Calculated properties

Formula & Space group & System & expt. & Method & Result \\
\hline
Ba2N & R-3m & -2.4% (0001) biaxial strain & - & r²SCAN+D4 & density of states within about 0.2 eV of the Fermi level 0.562 states/eV per atom; mean Fermi velocity 3.018 10⁵ m/s \\
2H-SiC & P63mc & ε_[0001] = +2.4%, uniaxial & unstrained SiC (2H, P63mc): band gap 3.3 eV (indirect) & PBE0@PBE & computed band gap 3.67 eV \\
rock-salt MgS & Fm-3m & +2% biaxial strain in the (001) plane & - & PET-OMat-S (machine-learned potential) & mean lattice thermal conductivity at 300 K 10.21 W/(m K); lattice thermal conductivity across the c axis at 300 K 9.056 W/(m K); lattice thermal conductivity along the c axis at 300 K 12.52 W/(m K); mean lattice thermal conductivity at 300 K with a single isotope of each element 10.49 W/(m K) \\
Zn2HgSeTe2 & I-4m2 & - & - & PET-OMAD-S (machine-learned potential) & formation energy -0.37 eV/atom \\
fluorite-type PtAl2 & Fm-3m & under 3 GPa pressure & - & AM05 & density of states within about 0.2 eV of the Fermi level 0.385 states/eV per atom; mean Fermi velocity 10.05 10⁵ m/s \\
Co2ZrSi2 & I4/mmm & - & - & DFT-PBEsol & bulk modulus 200 GPa \\
magnesite (MgCO3) & R-3c & +0.5% (0001) biaxial strain & unstrained MgCO3 (magnesite, R-3c): a = 4.633, c = 15.016 Å, density 3.05 g/cm³ (approximate, natural mineral) & DFT-PBEsol & lattice constant a 4.672 Å; lattice constant c 14.82 Å; density 2.998 g/cm³; mean distance to the nearest neighbour 1.456 Å; shortest distance from C to its first shell of neighbours 1.294 Å; longest distance from C to its first shell of neighbours 1.294 Å \\
W2MoN3 & P-6m2 & - & - & DFT-PBEsol & resistivity times mean free path, ρλ (in the basal plane) 6.085 10⁻¹⁶ Ω m²; resistivity times mean free path, ρλ (along c) 6.266 10⁻¹⁶ Ω m²; Poisson's ratio (Hill average) 0.311; longitudinal speed of sound in a polycrystal 6.611 km/s; transverse speed of sound in a polycrystal 3.462 km/s; elastic Debye temperature 534.6 K \\